Simulation summary

When the transition state of the gas-phase protolysis MoH2(EtCp)2 + CH3OH → MoH(CH3O)(EtCp)2 + H2 (via the spin-singlet route) is calculated with ωB97X-D3(BJ), the modulus of the imaginary frequency ω‡ is 1050 cm-1, the Mo···H separation in the additional bonding contact between the reactants is 2.41 angstrom, the Mayer bond order of the additional Mo–H bond between the two reactants is 0.15 and the Hirshfeld charge of the first reactant fragment is 0.34 e.

We ran binary-encounter-Bethe (BEB) theory on G0W0 levels//ωB97X-D3(BJ) on gaseous Co(CO)2(NO)(NMe3) (name: dicarbonyl(nitrosyl)(trimethylamine)cobalt) (remark: not checked against measurements; spin-contaminated) and found that its total electron-impact ionization cross section at 50 eV is 22.1 Å², its total electron-impact ionization cross section at 70 eV is 24.3 Å², its total electron-impact ionization cross section at 100 eV is 24.7 Å², its total electron-impact ionization cross section at 200 eV is 21.1 Å², its total electron-impact ionization cross section at 500 eV is 13.3 Å² and its total electron-impact ionization cross section at 1000 eV is 8.30 Å².

We ran HSE06 + transition-state theory with a kT/h prefactor on the oxygen vacancy near the interface between nitrided SiO₂ and the polar faces of 4H-SiC (0.6 Å into the amorphous SiO2 from interface 2, the C face, (000-1), of 4H-SiC against nitrided SiO2, total charge 0, reaction: Si-C + H2 → Si-H + H-C) (remark: one path at one site in one model; the reactants have a lower arrangement; not checked against measurements) and found that its log10 of the ZPE-corrected forward rate constant in s⁻¹ at 125 °C is -11.7 and its log10 of the ZPE-corrected forward rate constant in s⁻¹ at 400 °C is -1.4.

When Ru diffusion along the Σ5(310)[001] STGB in fcc Cu is calculated with RPBE (remark: the same calculation in r2SCAN missed its lab check), the Q = E_f + Em along [001] (E_f = 0 if no defect must form) is 1.04 eV.

When an O atom (bonded to 5 Zn; to 4 Zn without the defect; 3.60 Å from the defect) at interstitial H (charge -1; as a hydroxyl; nearest metals Zn at 2.5 Å, Zn at 2.5 Å, Zn at 2.5 Å, Zn at 2.6 Å and Zn at 3.1 Å) in indium zinc oxide (amorphous, 1 In per 5 Zn) is calculated with r²SCAN (remark: not checked against measurements; a learned potential made the glass; it may ionize in a larger cell; metals trap two of the electrons, and in HSE06 such forms are almost never as stable as charge +1; without the cell's charged background, about 0.2 eV higher per unit of positive charge; with the core hole its sign may differ), the O 1s XPS binding energy shift (initial-state approximation) referenced to the mean of all O sites in the defect-free film is -0.12 eV and the defect-induced initial-state shift in the O 1s binding energy of the same atom is -0.09 eV.

When a Si dangling bond (backed by two Si and one Ge, a model of the Pb1 centre) near the interface of SiO₂ on Si₀.₅Ge₀.₅(001) coherently strained to Si (1.0 Å into the Si0.5Ge0.5 from interface 1, total charge 0, reaction: Si• + HF → Si-F + H) is calculated with LC-ωPBE (remark: one path at one site in one model; the released atom ends up bonded, not free; not checked against measurements), the initial-state energy on the reaction path, measured from the bare neutral dangling bond and isolated HF is -0.08 eV and the energy change from the isolated neutral dangling bond and gaseous HF to the final state is 0.25 eV.

We ran LAK ΔSCF on r2SCAN geometries on the metal atom (of those within 4 Å) whose 1s level changes most at interstitial H (charge +1) in indium gallium oxide (amorphous, 1 In per 1 Ga) (remark: not checked against measurements; a learned potential made the glass; some sites include a lasting rearrangement of the glass) and found that its 1-sigma scatter of the Ga 2p core-electron binding energy shift (ΔCEBE) across 13 sites where the atom concerned is gallium is 0.27 eV and its 1-sigma scatter of the In 3d core-electron binding energy shift (ΔCEBE) across 19 sites where the atom concerned is indium is 0.26 eV.

We ran RPBE//rev-vdW-DF2 on the reaction CN* → C* + N* on Al/Co-terminated CoAl(110) precovered with 4.4 N per nm² (surface cell area 0.91 nm²) (remark: not checked against measurements; the program warned about an electronic state; the layer rearranges into a higher form than its reference, and a lower one may exist) and found that its ΔrE for separately adsorbed species is 1.12 eV.

When a La substitutional on Ta in TaSi₂ (tantalum disilicide) (#180) is calculated with optB86b-vdW on r2SCAN geometries (remark: not checked against measurements), the heat of solution of lanthanum (references: bulk La and bulk Ta) is 3.70 eV.

We ran RPBE on N at a vacancy of Ni near Ni on Si's site in NiSi (nickel monosilicide) (#62) (remark: not checked against measurements) and found that its formation energy relative to that of off-center N on Si's site is -0.18 eV.

When Co(iPr-dad)2 adsorbed on Co/Si-terminated CoSi(100) precovered with 15.4 Si per nm² (1.56 nm² cell, iPr-dad: 1,4-diisopropyl-1,4-diazabutadiene) is calculated with r2SCAN+rVV10//rev-vdW-DF2 (remark: the same calculation in rev-vdW-DF2 missed its lab check on clean surfaces; the surface itself rearranges; an adsorbed state may be short-lived; the layer is metastable; the slab's lower magnetic state isn't used), the adsorption energy (negative values indicate binding) is -1.85 eV.

When 2H-stacked MoSe₂ (P63/mmc) in which vanadium substitutes for 4.17% of the molybdenum atoms (impurity density 6.7×10²⁰ cm⁻³) (layered bulk crystal, periodic neutral dopants, pristine r2SCAN+rVV10 cell, no SOC) is calculated with r2SCAN on r2SCAN+rVV10 geometries (remark: not checked against measurements), the doped-to-undoped band velocity ratio at the Fermi surface, corrected for supercell band folding is 0.91, the spectral weight of the band crossing EF after unfolding is 76 %, the V contribution to the band at the Fermi level is 12 % and the pre-doping band weight on the replaced atom at EF is 3.2 %.

We ran DD-RSH-CAM on an Al substitutional on Ga in ZnInGaO₄ (IGZO) (#160) (remark: the carriers may be the host's own; a charge may not be stable; a further charge may be stable) and found that its max. stable charge state q is 1 e.

When an O atom (bonded to 3 In and 1 Ga; 2.86 Å from the defect) at an O vacancy holding two H (charge +2; as one H on metal and a hydroxyl; the missing O was bonded to 2 In and 1 Ga; nearest metals In at 2.0 Å, In at 2.1 Å, Ga at 2.8 Å, Ga at 3.0 Å and Ga at 3.4 Å) in a-InGaZnO (In:Ga:Zn = 3:2:1) is calculated with HSE06 on r2SCAN geometries (remark: such values missed their lab check; a learned potential made the glass), the oxygen-17 quadrupolar coupling C_Q is 3.91 MHz.

When the gas-phase oxidative addition NbCp(CO)3 + SiH2Cl2 → Nb(SiH2Cl)CpCl(CO)3 is calculated with transition-state theory with Eckart tunneling on PW6B95-D3(BJ)//ωB97X-D3(BJ) (remark: the same calculation in ωB97M-V missed its lab check on rates; part of the path wasn't followed, so the barrier may be higher; overstated, as the saddle lies below the reactants; may be far slower at low pressure), the log₁₀[k∞(100 °C)/(cm³ molec⁻¹ s⁻¹)] is -12.1, the log₁₀[k∞(200 °C)/(cm³ molec⁻¹ s⁻¹)] is -12.9, the log₁₀[k∞(300 °C)/(cm³ molec⁻¹ s⁻¹)] is -13.4 and the log₁₀[k∞(400 °C)/(cm³ molec⁻¹ s⁻¹)] is -13.7.

When an O atom (bonded to 4 In at 2.08 to 2.26 Å) in indium zinc oxide (amorphous, 5 In per 1 Zn) (defect-free, melt-quenched sample 7) is calculated with HSE06 on r2SCAN geometries (remark: such values missed their lab check; a learned potential made the glass), the oxygen-17 quadrupolar coupling C_Q is -2.35 MHz.

We ran r2SCAN+rVV10 on the reaction O-H* + ZnEt2 → O-ZnEt* + C2H6 (first ligand exchange) on hydroxylated rutile SnO₂(110) at terminal and bridging OH coverages of 4.7 and 4.7 per nm² (1.29 nm² surface cell) (remark: sensitive to the slab's thickness) and found that its change in the transition-state energy on including ZPE, versus separated reactants is -0.13 eV and its ZPE correction to the reaction energy, separated reactants → separated products is -0.01 eV.

We ran optB86b-vdW on r2SCAN geometries on Cu migration by the vacancy mechanism in RhAl (Pm-3m) (on Al's site, paired with a vacancy of Al, rich limits set by the pure elements or spontaneous vacancies, ignoring other compounds) (remark: the same calculation in r2SCAN missed its lab check; diffusion in real samples may be far faster) and found that its activation energy of diffusion with equilibrium vacancies, Rh-rich is 2.37 eV and its activation energy of diffusion with equilibrium vacancies, Al-rich is 4.10 eV.

When N₂O on Ru(0001) with 1.3 DMBD nm⁻² preadsorbed (1.59 nm² cell, dmbd: 2,3-dimethylbutadiene) is calculated with rev-vdW-DF2, the d_min(N–Ru), adsorbate N to surface Ru is 1.99 angstrom, the d_min(O–Ru), adsorbate O to surface Ru is 2.10 angstrom, the N-N bond length of the adsorbed species is 1.38 angstrom and the adsorbate N–O bond length is 1.38 angstrom.

We ran r2SCAN+rVV10 on the reaction O-Ti(C5Me5)(OMe)2* + H2O → O-Ti(C5Me5)(OH)(OMe)* + MeOH (co-reactant's ligand exchange; following O-H* + Ti(C5Me5)(OMe)3 → O-Ti(C5Me5)(OMe)2* + MeOH; the grafted Ti is bonded to one O of the surface) on hydroxylated anatase TiO₂(001), OH_t density = 4.7 nm⁻² (t = terminal) (1.28 nm² surface cell) and found that its R(H-O) in the transition-state geometry, new bond is 0.99 angstrom, its R(Ti-O) in the transition-state geometry, new bond is 2.83 angstrom, its TS bond length of the O–H bond that is cleaved is 1.77 angstrom, its TS bond length of the Ti–O bond that is cleaved is 2.09 angstrom and its lower bound on the imaginary vibrational wavenumber of the transition state is 59 cm-1.

We ran RPBE on r2SCAN+rVV10 geometries on an MFM capacitor at 0 V (ferroelectric: Pca21 Hf₀.₅Zr₀.₅O₂ (111), both electrodes: Pt (111)) (6 cation planes thick, ordered alloy, fcc Pt strained to fit the film, abrupt single-domain model, polarization counted from cubic fluorite, with W in place of all the outermost cations and 1 O added for each outermost cation at its top interface, polarized away from the top interface) (remark: not checked against measurements; an electrode reconstructed; sensitive to spin; the film became distorted at an interface; an electrode reconstructed in the reference capacitor) and found that its change in electron barrier height at the top interface relative to the stoichiometric interface is -0.14 eV.

When the reaction Zr(THF)* + 4 F* → Zr vacancy + ZrF4(THF)(g) at a top Zr atom (originally bonded to 6 F; already out on the surface, 6.4 Å from its lattice site) on m-ZrO₂(-111) fluorinated to 18.0 F per nm² (1.33 nm² supercell with the surface rebuilt) is calculated with ωB97M-V//r2SCAN+rVV10 (remark: not checked against measurements; includes a rearrangement of the surface; the surface has many rebuilt forms, and lower ones may exist; the surface is metastable, as it has a lower form), the ΔE_des of the etch product is 3.18 eV.

When the reaction SnH4(g) → SnH3* + H* (dissociative adsorption) at the two atoms of one dimer (bare Ge and bare Ge) on otherwise Cl-passivated Ge(001)-2×1 surface (2.56 nm² surface cell) is calculated with transition-state theory on rev-vdW-DF2//r2SCAN+rVV10 (remark: r2SCAN+rVV10 missed its lab check on barriers), the lg(k/s⁻¹), adsorbed state → TS, at 300 °C is 9.8, the lg(k/s⁻¹), adsorbed state → TS, at 400 °C is 10.2 and the lg(k/s⁻¹), adsorbed state → TS, at 500 °C is 10.4.

When the reaction WH2Cp2* + H* → WHCp2* + H2* on W(110) is calculated with RPBE//rev-vdW-DF2 (remark: an adsorbate's ring lies on the surface, and has nearly left its metal; the barrier may be far too high, as the path may not begin at the reactant's lowest pose), the Ea relative to separately adsorbed reactants is 1.88 eV.